According to PBE force theorem, mean field, MnFePt₂ (space group Pmmm) (transition: Néel) has a Néel temperature in the mean-field approximation (force theorem) of 1155 K. At the DFT (r2SCAN) level, the D022 VPt₃ (001) surface shows a surface energy of 2.02 J m⁻². At the DFT-PBE level, Ta₂W₂O₁₁ (space group R3̄m) shows a calculated Eg of 2.85 eV. According to DFT (r2SCAN), Cs₁₂Ag₆F₁₉ (space group P1̄) has a calculated Eg of 0.45 eV. According to HISS, CsTlBr3 (space group Fm-3m) has a band gap calculated with HISS of 0.82 eV and a calculated difference between the lowest direct and fundamental band gaps (E_dir − Eg) in HISS of 0.76 eV. At the HSEsol level, Cs2CdSnSe4 (space group I-42m) shows a calculated smallest direct band-gap energy Eg,dir of 2.65 eV, a calculated SOC-corrected band gap of 2.49 eV, a density ρ of 5.20 g/cm^3 and a formation energy with respect to competing phases of 10 meV/atom. According to r²SCAN+rVV10, KGeBr3 (space group Cmcm) has a density ρ of 3.94 g/cm^3, a formation energy with respect to competing phases of 17 meV/atom and a cohesive energy of 3.03 eV per atom. At the DFT (r2SCAN) level, Rb2CdSnO4 (space group I-4) shows a formation energy of -1.58 eV per atom.